Σ17(334) grain boundary in Mo with C at interstitial site 1 by PET-MAD (a learned potential) → E_seg per defect -1.53 eV, GB expansion eGB 0.277 Å
oxygen on the Ru(0001)-supported Pt monolayer following 10 L O₂ exposure at 450 K by kinetic Monte Carlo on the mean of r2SCAN and BEEF-vdW → oxygen coverage 0.00 ML
O/Re(0001) after exposure to 12 L of O₂ at 400 K by the mean of r2SCAN and BEEF-vdW (remark: a saddle wasn't confirmed) → incremental adsorption energy per atom for the last O atoms -3.14 eV, mean ΔE_ads per adsorbed O atom -3.45 eV
atomic oxygen on the Tc monolayer supported on Re(0001) by the mean of r2SCAN and BEEF-vdW → O adsorption energy at 1/4 ML coverage -3.70 eV, work-function change Δφ at 1/4 monolayer 0.32 eV, energy to exchange the top two layers with adsorbed oxygen 0.20 eV per atom
selenium dopant replacing germanium at site 7 of plane 1, next to 3 Ti, 2 Ge and 1 Si atoms, in an amorphous Ti₀.₅₀(Si,Ge)0.50 contact to Si₀.₅Ge₀.₅ (wide sample 3) by HSE06 + spin-orbit coupling → segregation energy relative to the bulk -1.97 eV, change in electron Schottky barrier height -0.08 eV
oxygen on a monolayer of Al on Ag(111) by r2SCAN (VASP, free layers: 3, k points: 16, layers: 6) → O adsorption energy at 1/4 ML coverage -4.49 eV, perpendicular stretch frequency ν⊥ of O adatoms at 1/4 ML 357 cm-1
Se for Si in plane 3 (site 1, with 4 Si as neighbours) at a contact of amorphous Ti0.50Si0.50 on Si, sample 14 by HSE06 + spin-orbit coupling (remark: the film changed) → segregation energy relative to the bulk -1.51 eV, change in electron Schottky barrier height -0.140 eV
oxygen on a monolayer of Mo on W(110), after 3 L of O2 at 300 K by kinetic Monte Carlo on BEEF-vdW (VASP) → oxygen coverage 0.53 ML
As for Ge in plane 4 (site 3, with 1 Ge and 3 Si as neighbours) at a contact of amorphous Ti0.50(Si,Ge)0.50 on Si0.5Ge0.5, sample 2 by HSE06 (our DFT code, unrelaxed) → segregation energy relative to the bulk -0.31 eV, change in electron Schottky barrier height -0.434 eV
Cu Σ13(510) GB + S_Cu (open site) by r2SCAN → GB expansion eGB 0.814 Å, specific grain boundary resistance 0.556 fΩ m²
oxygen on a monolayer of Ni on Cu(111) at +7.5% strain by r2SCAN (VASP, four layers) → O adsorption energy at 1/4 ML coverage -3.09 eV, perpendicular stretch frequency ν⊥ of O adatoms at 1/4 ML 368 cm-1
(20-21) grain boundary in Ru with interstitial O at site 3 by r2SCAN → E_seg per defect -1.32 eV, grain boundary energy per unit area 0.129 J/m², GB expansion eGB 0.390 Å, specific grain boundary resistance 0.611 fΩ m²
a Σ3(111) grain boundary in Mo by r2SCAN (VASP, on a learned potential's structure, cutoff ev: 450, mesh ang: 45, semicore: True) → grain boundary energy per unit area 2.087 J/m²
Cu Σ11(113) GB (3× supercell) with O substituted at its most open site and a vacancy at its most compressed site by r2SCAN (CP2K, on a learned potential's structure, mesh ang: 39, transmission mesh ang: 200) → specific grain boundary resistance 0.548 fΩ m²
reaction in which GaH inserts into the bond between H₃C and SiH₃ by CCSD(T) (PySCF, basis: cc-pV(T+d)Z) → ΔE of reaction -58.56 kJ mol⁻¹
B hopping along Si⁰-Si³⁺-S(for O) at a Si(110)/SiO2 interface, model C (entry 1: Si-Si 2.43 Å, Si-O-Si 123°) at -3.0% strain with charge +1 by HSE06 (VASP, on a learned potential's structure, mesh: 2) → final-state energy relative to the initial state of the hop -1.23 eV
Si hopping along O-Si⁴⁺-O in amorphous SiO2, model A (around 21: Si-O-Si 125° and 130°) by HSE06 → formation energy referenced to the atom in crystalline Si 3.32 eV, final-state energy relative to the initial state of the hop 0.410 eV, energy barrier for the hop 0.88 eV
reaction in which GeH₂ inserts into the bond between H₃Si and SiH₂F by CCSD(T) (PySCF, basis: cc-pV(T+d)Z) → ΔE of reaction -178.81 kJ mol⁻¹
oxygen on a monolayer of Os on Ir on Os(0001) at +2% strain by r2SCAN (our DFT code, free layers: 2, k points: 12, layers: 4) → incremental adsorption energy of O from 1/2 to 1 ML coverage -1.94 eV
amorphous Ti₀.₆₂Si₀.₃₈ contact on Si (sample 1) with C in place of the Si atom at site 7 in the film (adjacent to 7 Ti and 2 Si) by r2SCAN → change in volume relative to the undoped structure -6.21 Å^3, energy remaining after the dopant is removed 0.00051 eV, magnitude of the residual volume change ΔV_res after dopant removal 0.048 Å^3
oxygen on a monolayer of Re on Rh on Re(0001) at -1% strain by r2SCAN (our DFT code, free layers: 2, k points: 12, layers: 4) → O adsorption energy at 1/4 ML coverage -3.74 eV, perpendicular stretch frequency ν⊥ of O adatoms at 1/4 ML 532 cm-1
Ga-on-Si defect in atomic layer 2 (site 1, next to 4 Si atoms) of the Si/amorphous Ti₀.₃₃Si₀.₆₇ junction, sample 2 by a tunnelling model on HSE06 + spin-orbit coupling → log₁₀[ρc/(Ω cm²)] -8.94
σ-bond insertion of BF into ClH₂Si–Cl by MP2 (Psi4) → ΔE of reaction -179.33 kJ mol⁻¹
He hop via Si(0)-Si(I)-O (entry 28, Si-Si distance 2.34 Å, Si-O-Si angle 133°) in model B of the Si(110)-SiO₂ interface by r2SCAN (VASP, on a learned potential's structure, cutoff ev: 700) → formation energy referenced to the atom in crystalline Si -1.18 eV